Computed values

β-iron(II) sulphate
functional: HSEsol
remark: in its own antiferromagnetic order
magnetic moment: 0.00 Bohr magnetons per atom

AlB2-type MnB2 [P6/mmm]
functional: r2SCAN+D3
remark: in its own antiferromagnetic order
magnetic moment: 0.00 Bohr magnetons per atom
measured: saturation moment per atom 0.19 μB (per Mn atom, corrected for Mn3B4 impurity)

C15 NbCo2 [Fd-3m]
functional: revTPSS
magnetic moment: 0.16 Bohr magnetons per atom

MoPt2-type VPt2 [Immm]
functional: OFR2
magnetic moment: 0.00 Bohr magnetons per atom

cubic perovskite potassium trifluorocobaltate(II)
functional: BLYP
remark: in its own antiferromagnetic order
magnetic moment: 0.00 Bohr magnetons per atom

La3Ni [Pnma, #62]
functional: PBE+D3
magnetic moment: 0.00 Bohr magnetons per atom

rhodochrosite (manganous carbonate)
functional: revPBE+D3
remark: D3 may have made this false; in its own antiferromagnetic order
magnetic moment: 0.00 Bohr magnetons per atom

tetragonal trinickel phosphide
functional: r2SCAN+D4
magnetic moment: 0.00 Bohr magnetons per atom